First-principles data

crystal	case	method	remark	result
fluorinated α-Al2O3(0001), with 15.3 bridging F per nm², then modified (O replaced by 2 F: 4.4 per nm²)	recoil ejection of AlF from the surface, whole AlF group kicked away from the surface along its normal, ligands shared with neighbours included, 5 Al-F and 1 F-Al surface bonds, Al 1.17 Å below the topmost atom, 1.37 nm² slab cell at 0 K	r2SCAN molecular dynamics	not checked against measurements; may be off, as the trajectory didn't conserve energy well; it passes close to another atom; the threshold for a recoil of one of its atoms alone could be quite different	Eth (Al ejected as AlF₃) 9.73 eV
m-HfO₂(1̄11) bearing 2.3 nm⁻² terminal and 2.3 nm⁻² bridging OH, then with F substituted for OH at 3.1 nm⁻²	recoil ejection of F from the surface, F sitting 0.81 Å below the top atom, 2-fold coordinated to substrate Hf, kicked straight out along the normal, lateral cell area 1.31 nm², 0 K	r2SCAN molecular dynamics	not checked against measurements; it probably comes clear as an ion, and the cost of making it neutral is counted	minimum recoil kinetic energy needed to escape the surface 7.79 eV; ratio of the recoil energy threshold to the removal energy with atoms held fixed 1.11
HCl-modified Si(100) (0.8 HCl nm⁻² added to the bare p(2×2) buckled-dimer surface)	recoil ejection of H from the surface, PKA: H with 1 H–Si bond to the surface, depth from topmost atom: 0.49 Å, direction: outward normal, cell: 1.18 nm², temperature: 0 K	r2SCAN molecular dynamics	this method missed its lab check on differences between elements' cohesive energies	minimum recoil kinetic energy needed to escape the surface 3.59 eV; ratio of the recoil energy threshold to the removal energy with atoms held fixed 1.03
Ge(100)-(2×1), with one Cl on each dimer atom	recoil ejection of Ge from the surface, kick along the outward normal to the Ge atom, which has 4 Ge-Ge bonds to the surface and lies 3.28 Å below the highest atom, 1.28 nm² cell at 0 K	r2SCAN molecular dynamics	this method missed its lab check on differences between elements' cohesive energies; it probably has to squeeze past another atom	minimum recoil kinetic energy needed to escape the surface 10.1 eV; ratio of the recoil energy threshold to the removal energy with atoms held fixed 1.40